ordered Si0.5Ge0.5N2 (#14) by DFT (r2SCAN) => E_mix (ref. SiN2 and GeN2, both Pa-3) 16.13 meV/atom